DFT results

compound & symmetry & theory & result \\
\hline
LiCr3O8 & Pnnm, #58 & r2SCAN+U & theoretical minimum direct band gap 1.95 eV \\
Ba2PI & R-3m & r2SCAN meta-GGA & modulus of rigidity 16 GPa; Young's modulus 39 GPa \\